Simulation summary

Calculations on Zn₃InSb₃ (space group R3̄, no. 148) with r2SCAN+rVV10 yield a mean interband ε2 from 800 to 2500 nm of 27.
Calculations on Sc₂SnP (space group R3̄m, no. 166) with DFT (r2SCAN) yield a mean interband ε2 from 800 to 2500 nm of 26.
With DFT (r2SCAN), we obtain for MnRh₃Ga₄ (space group P4/mmm, no. 123) a mean interband ε2 from 800 to 2500 nm of 33.
Calculations on Zr8O2N3 (space group C2/m) with DFT (r2SCAN) yield a mean interband ε2 from 800 to 2500 nm of 28.
Calculations on TbRhGe (space group Pnma) with DFT (r2SCAN) yield a mean interband ε2 from 800 to 2500 nm of 29.
Calculations on α-YbAlB₄ with DFT (r2SCAN) yield a mean interband ε2 from 800 to 2500 nm of 30.
With DFT (r2SCAN), we obtain for Nb₅VRu₆ (space group Immm, no. 71) a mean interband ε2 from 800 to 2500 nm of 45.
Calculations on MoCoZn (space group I4mm, no. 107) with DFT (r2SCAN) yield a mean interband ε2 from 800 to 2500 nm of 31.
Calculations on Ta₂PtSe₂S₄ (space group C2/m, no. 12) with r2SCAN+rVV10 yield a mean interband ε2 from 800 to 2500 nm of 3.2.
Calculations on NbV8Mo3 (space group P3m1) with DFT (r2SCAN) yield a mean interband ε2 from 800 to 2500 nm of 50.
With DFT (r2SCAN), we obtain for SmCuSn (space group P63mc) a mean interband ε2 from 800 to 2500 nm of 15.
With DFT (r2SCAN), we obtain for SrAuZn₂Si (space group I4mm, no. 107) a mean interband ε2 from 800 to 2500 nm of 9.3.